At the DFT (r2SCAN) level, Al5Cu3Sc2 in Cmc2_1 shows a bulk modulus of 105 GPa.
According to r2SCAN+rVV10, CdHg2Te2S in Imm2 has a bulk modulus of 48 GPa.
According to r2SCAN+rVV10, Sn3Te2Se in Pnma has a bulk modulus of 26 GPa.
At the r2SCAN+rVV10 level, Sr3AlAs3 in Cmce shows a bulk modulus of 48 GPa.
According to DFT (PBEsol), TiS in P63/mmc has a bulk modulus of 155 GPa.
At the DFT (r2SCAN) level, B2 CdAg shows a bulk modulus of 88 GPa.
At the DFT (r2SCAN) level, Ga2O3 in Pbcn shows a bulk modulus of 235 GPa. When Ga2O3 (β, C2/m) is measured, the bulk modulus is 185 GPa (Voigt average from measured single-crystal stiffnesses).
At the r2SCAN+rVV10 level, CaAl2SnAs4 in I-42m shows a bulk modulus of 59 GPa.